Task: estimate the r2SCAN+rVV10 result for a Pca2_1 ZrO<sub>2</sub> (011) slab in vacuum (6 cation layers) (3 adsorbed H<sub>2</sub>O per face in a 38 Å² cell, negative face given 1 H⁺ taken from the positive face, polar direction c) (remark: not checked against measurements; the bare film is only metastable).
Answer: H<sub>2</sub>O adsorption energy per cell relative to the bare film (negative = favorable) -10.021 eV

Q: What does one-shot HSE06 on r2SCAN+rVV10 orbitals and geometries give for a freestanding (100)-oriented antipolar Pbca HfO<sub>2</sub> thin film with a thickness of 6 cation layers (planes indexed using lattice constants 10.0, 5.2, 5.0 Å, after adsorption of 2 HCl on each face of the 26 Å² cell) (remark: not checked against measurements; the bare film is only metastable)?
A: The reaction energy per HCl taken up by the bare film (negative if exothermic) is -1.688 eV.

Task: estimate the one-shot HSE06 on r2SCAN+rVV10 orbitals and geometries result for a Pca2_1 Hf<sub>0.5</sub>Zr<sub>0.5</sub>O<sub>2</sub> (101) slab in vacuum (8 cation layers) (P along c, Hf and Zr ordered on alternate planes, F⁻ adsorption on the positive side and F-for-O substitution on the negative side, 1 of each per 37 Å²) (remark: not checked against measurements; the bare film is only metastable).
Answer: ΔE<sub>rxn</sub> per surface charge pair for bare slab + HF → modified slab + H<sub>2</sub>O -3.841 eV and ionization energy shift with respect to the bare film (referenced to the bulk band edge, average of both faces) 0.62 eV